{"compound": "monoclinic HfO2", "space_group": "P21/c", "system": "Ti on Hf's site next to interstitial N, net spin 0 μB at charge +3 and 1 μB at charge +2, in a metastable form at charge +2", "method": "HISS", "remark": "it has rearranged away from the named sites; such barriers missed their lab check, and real ones can be far lower", "classical capture barrier from the configuration-coordinate curves (electron capture at charge +3) [eV]": 0.86, "Marcus capture barrier (electron capture at charge +3) [eV]": 0.87}
{"compound": "rutile tin dioxide", "system": "N-for-O substitution, net spin 1 μB at charge +4 and 2 μB at charge +3, in a metastable form at charge +4", "method": "HSE", "remark": "it has rearranged away from the named sites; the same atoms are lower as another defect; one charge is never the lowest (negative U); an unsure charge correction; one vibration describes it poorly; from an extrapolated curve; such barriers missed their lab check, and real ones can be far lower", "classical capture barrier from the configuration-coordinate curves (electron capture at charge +4) [eV]": 0.52, "Marcus capture barrier (electron capture at charge +4) [eV]": 0.11, "Marcus capture barrier (hole capture at charge +3) [eV]": 0.40}